Compound, Symmetry, System, Functional, Remark, Formation energy per atom [eV per atom]
Ba2Mn2OSe2F2, I4/mmm, ferromagnetic order, PBEsol, -, -2.1
InAlO3, R32, -, LDA, -, -2.6
WSe3, P4/nmm, -, PW91, doubtful: it includes the strain energy of another functional's geometry, 0.1
SnTiS2Te2, Pm, -, PBE+D3(BJ), -, -0.7
Pr2AuO4, I4/mmm, -, PBEsol, -, -2.5
Cs2KMn3F9, R3m, -, PBE+U, -, -3.0
WSbI, P-6m2, -, LDA, -, 0.4
Pd3Pt2NiSi3, Pm, -, PBEsol, -, -0.7